Computed values

formula & symmetry & system & method & remark & magnetic moment [Bohr magnetons per atom] & experiment \\
\hline
CoFe & P-6m2, #187 & - & PBE & doubtful & 0.4 & CoFe (Pm-3m): saturation moment per atom = 2.5 μB (0 K) \\
chromium diselenide & - & ultrathin sheet & PW91 & - & 0.7 & - \\